First-principles data

compound  space group  method  median optical transition energy [eV]
orthorhombic Cd4ZrTiO8  P222_1  hybrid DFT (HSE06)  8.297